* Zr2MoSi2 (P4/mbm, no. 127): PET-MAD-S 1.6 (machine-learned potential) bulk modulus 157 GPa
* CoPdNi2 (I-4m2, no. 119): PET-OMat-S (machine-learned potential) bulk modulus 172 GPa
* KCuH2 (I-42d): DFT (LDA) bulk modulus 48 GPa
* Sc6Sn2N (Fm-3m): PET-MAD-S 1.6 (machine-learned potential) bulk modulus 74 GPa
* La4CoSb2 (Cmmm): SevenNet-0 (machine-learned potential) (remark: doubtful: it relaxed to a cell whose proportions differ from the given one's by over 8%) bulk modulus 59 GPa
* La4Pt2Pd2AsP3 (Imm2): MACE-MPA-0 (machine-learned potential) bulk modulus 102 GPa
* Nb2VGe6 (C222, no. 21): PET-OMat-S (machine-learned potential) bulk modulus 139 GPa
* HfMoN (P4/nmm, no. 129): DFT-PBEsol bulk modulus 273 GPa
* LaYZn4Ga4 (Cmmm, no. 65): PET-OMat-S (machine-learned potential) bulk modulus 72 GPa
* YScSi (I4/mmm): DFT-PBEsol bulk modulus 77 GPa
* In4AlN5 (I-4m2, no. 119): MACE-MPA-0 (machine-learned potential) bulk modulus 128 GPa
* FrPbBi (Imm2): PET-MAD-S 1.6 (machine-learned potential) (remark: doubtful: it relaxed to a cell whose proportions differ from the given one's by over 8%) bulk modulus 12 GPa
* Fe3Pt6MnNi2 (C2/m, no. 12): DFT-PBEsol (remark: not the ground state) bulk modulus 226 GPa
* Ca2Pd2Al4SiGe (Amm2): DFT (r2SCAN) bulk modulus 89 GPa
* MoFeCo3 (P1, no. 1): DFT-PBEsol (remark: doubtful: it relaxed to a cell whose proportions differ from the given one's by over 8%) bulk modulus 232 GPa
* Nb4Cr2RuPd (Pm, no. 6): PET-OMat-S (machine-learned potential) bulk modulus 202 GPa
* La3Rh2In3 (C2/m, no. 12): PET-OMAD-S (machine-learned potential) bulk modulus 67 GPa
* TiVCoAl (F-43m, no. 216): MACE-MPA-0+D3(BJ) (machine-learned potential) bulk modulus 187 GPa
* Hf2Ta2V3C7 (R-3m, no. 166): PET-OMat-S (machine-learned potential) bulk modulus 272 GPa
* BaPbTiSnO6 (Pmmm, no. 47): DFT (r2SCAN) bulk modulus 175 GPa
* Pd5Ag3 (Cmmm): EAM (force field) bulk modulus 157 GPa
* RhPtAl2 (P4/mmm): SOGGA bulk modulus 215 GPa
* La5Ag4 (C2/m, no. 12): DFT-PBEsol bulk modulus 47 GPa
* Y2Se3S (P1, no. 1): SevenNet-0+D3(BJ) (machine-learned potential) bulk modulus 62 GPa